| Formula | Space group | System | Functional | Result |
|---|---|---|---|---|
| TaBaN2 | P4/nmm | - | r²SCAN | atomic volume 17.2 Å³ per atom |
| Zr2SiAsSe2 | P-4m2 | - | r²SCAN | shear modulus 53 GPa; tensile modulus 134 GPa |
| SnAu3 | P6_3/mmc | - | r2SCAN+rVV10 | mass density 15.54 g/cm3; energy above the convex hull of competing phases 56 meV per atom; cohesive energy 3.74 eV/atom; DOS(EF) 0.28 per eV per atom |
| CuBS2 | P2_1 | - | r²SCAN | atomic volume 14.1 Å³ per atom |
| Ta3TcS6 | P6322 | - | r²SCAN | magnetic moment per atom 0.00 μB/atom |
| NiLa2Si | P2_1/m | - | r²SCAN | mass density 6.25 g/cm3; energy above the convex hull of competing phases 20 meV per atom; cohesive energy 4.88 eV/atom; DOS(EF) 0.68 per eV per atom |
| Sn2Ta2Ti7C6As2 | P2/m | - | r²SCAN | mass density 7.38 g/cm3; energy above the convex hull of competing phases 58 meV per atom; cohesive energy 6.44 eV/atom; DOS(EF) 0.41 per eV per atom |
| Ga3P6N13 | R3m | - | r²SCAN | magnetic moment per atom 0.00 μB/atom |
| Al3SbP2 | Cc | - | r2SCAN+rVV10 | magnetic moment per atom 0.00 μB/atom |
| Rh2NbSn | I4/mmm | - | r²SCAN | formation energy per atom -0.50 eV/atom |
| NaGeB3O7 | Pna21 | - | r²SCAN | mass density 2.80 g/cm3; energy above the convex hull of competing phases 25 meV per atom; cohesive energy 5.97 eV/atom |
| W2VAlO10 | P-4 | - | r²SCAN | average surface energy of the equilibrium crystal shape 0.48 J m-2; percentage of total facet area from the dominant form in the equilibrium morphology 51 %; equilibrium crystal shape (ECS) flatness 3.3; crystal elongation from the Wulff construction 1; Wulff shape sphericity Ψ 0.75; formation energy of a 5 nm nanoparticle -2.444 eV/atom |
| Hf4Ge2Si4SbTe | Amm2 | - | r²SCAN | mass density 9.08 g/cm3; energy above the convex hull of competing phases 62 meV per atom; cohesive energy 5.29 eV/atom; DOS(EF) 0.22 per eV per atom |
| SmBa4SbS4 | I4/m | - | r2SCAN+rVV10 | mass density 4.85 g/cm3; energy above the convex hull of competing phases 76 meV per atom |
| Hf5Be2C4 | P63/mmc | - | r²SCAN | magnetic moment per atom 0.00 μB/atom |
| CsAl3Sb2Te2 | C2/c | - | r2SCAN+rVV10 | formation energy per atom -0.58 eV/atom |
| ThSc8N9 | I4/mmm | - | r²SCAN | surface energy of the most stable facet and termination 0.72 J m-2; work function ϕ of the energetically favoured termination of the easiest-to-form crystal face 1.33 eV |
| BiLaSe | P4/nmm | - | r2SCAN+rVV10 | atomic volume 29.3 Å³ per atom |
| SnRh2Te | Pmn2_1 | - | r2SCAN+rVV10 | formation energy per atom -0.46 eV/atom |
| Sn2GeO6 | Pbcn | - | r2SCAN+rVV10 | mass density 6.90 g/cm3; energy above the convex hull of competing phases 45 meV per atom; cohesive energy 4.97 eV/atom |
| In4HgGe4Si5As6 | Pmn2_1 | - | r²SCAN | mass density 5.16 g/cm3; energy above the convex hull of competing phases 83 meV per atom; cohesive energy 3.40 eV/atom; DOS(EF) 0.04 per eV per atom |
| Pt6Cu5LiO12 | P2/m | - | r²SCAN | shear modulus 45 GPa; tensile modulus 124 GPa |
| Ba3As2O8 | R-3m | neutral O monovacancy | r²SCAN | change in total cell magnetization due to one vacancy 0.00 Bohr magnetons |
| IrNb | P4/mmm | (201) slab | r²SCAN | electron work function 4.34 eV |